gas-phase fragmentation of the MoS₂⁻ anion to MoS⁻ and atomic sulfur | ωB97M-V//ωB97X-D3(BJ) (remark: not checked against measurements) | dissociation energy at 0 K: 5.61 eV